## Rb₁₂As₄Se₁₁ (P1, triclinic)
HSE06+D3 results
calculated bandgap energy: 1.63 eV

## PbHfO3 (Pnma)
r²SCAN results
density ρ: 10.37 g/cm³
energy relative to competing phases: 27 meV/atom
cohesive energy E_c: 6.29 eV atom⁻¹

## Ba4TcO6 (P4/mmm)
HSE results
calculated bandgap energy: 2.42 eV

## Y₂GaHf₃N₃ (C2/m, monoclinic), (001) surface plane
r²SCAN results
surface energy σ: 1.89 J m⁻²

## Cs2PdO2 (I4/mmm)
r2SCAN+rVV10 results
maximum magnetic moment on an individual atom: 0.78 μB
volume magnetization μ_0M: 0.00 T
ferromagnetic stabilization energy relative to the lowest competing magnetic order: -7 meV per magnetic atom

## Ba3SbBO3 (P63/mmc)
HSE results
average volume per atom: 24.7 A^3/atom

## RhPt6Ge (Cmcm)
r²SCAN results
formation energy from the elements: -0.15 eV atom⁻¹

## ThCu₂Ge₂ (I4/mmm, tetragonal)
r²SCAN results
total magnetic moment per atom: 0.00 μB per atom

## PrOs2 (Ama2)
r2SCAN+rVV10 results
density ρ: 15.26 g/cm³
energy relative to competing phases: -13 meV/atom
density of states at the Fermi level: 0.78 per eV per atom

## LiNi₃Sn₂ (Pnnm, orthorhombic), (211) surface plane, spin-restricted
r²SCAN results
surface energy σ: 1.12 J m⁻²

## Al4SnO8 (C2/m)
r²SCAN results
density ρ: 4.37 g/cm³
energy relative to competing phases: 93 meV/atom
cohesive energy E_c: 5.99 eV atom⁻¹

## LiNi₄Ga₃Rh₄O₁₆ (P-4m2, tetragonal)
r²SCAN results
formation energy from the elements: -1.37 eV atom⁻¹